{"compound": "BiTaO₄", "space_group": "Pnna", "system": "(010) slab", "method": "DD-RSH-CAM, as a correction to r2SCAN", "ionisation energy by DD-RSH-CAM [eV]": 6.39, "electron affinity by DD-RSH-CAM [eV]": 1.17}
{"compound": "chalcopyrite MgGeAs₂", "system": "(110) slab, against: GaAs", "method": "DD-RSH-CAM, as a correction to r2SCAN", "ionisation energy by DD-RSH-CAM [eV]": 5.42, "electron affinity by DD-RSH-CAM [eV]": 3.73}